First-principles data

1. CoCu3In6 (P3m1), neutral interstitial copper, 30-atom cell, μ_i = μ_i(pure element): PBEsol formation enthalpy 0.82 eV
2. Cd4SnGeO8 (C2/m), neutral hydrogen in an interstitial position, 28-atom cell, μ_i = μ_i(pure element): PBEsol formation enthalpy -0.04 eV
3. H2CuSeO5 (P-1), neutral missing oxygen atom (site 5 of 5), 36-atom cell, μ_i = μ_i(pure element): PBEsol formation enthalpy 0.87 eV
4. InGa4AlP6 (Pmm2), neutral missing phosphorus atom (site 1 of 6), 24-atom cell, μ_i = μ_i(pure element): r²SCAN+rVV10 formation enthalpy 3.49 eV
5. Ba4GeP (Fddd), neutral missing phosphorus atom, 24-atom cell, μ_i = μ_i(pure element): PBEsol formation enthalpy 3.06 eV
6. IrRhCuSi (F-43m), neutral Rh-on-Si antisite, 32-atom cell, from the pure elements: r²SCAN+SOC formation enthalpy 2.73 eV
7. MgTi5 (P-6m2), neutral missing titanium atom (site 2 of 3), 24-atom simulation cell, Ti-rich chemical potentials: HSE06 (remark: doubtful: it includes the strain energy of another functional's geometry) formation enthalpy 2.81 eV
8. HfZrCN (I-4m2), neutral missing hafnium atom (next to 4 C and 2 N), 32-atom cell, μ_i = μ_i(pure element): r2SCAN formation enthalpy 6.20 eV